* Ag2MnGeS4 (space group I-42m): DFT-r2SCAN m_h (∥ ab) 2.1 m0, effective hole mass along the crystallographic c axis 2.0 m0
* Ca2Pt6GeAs (space group Pmmn): DFT-r2SCAN (ρλ)_max (worst transport axis) 22.3 ×10⁻¹⁶ Ω m²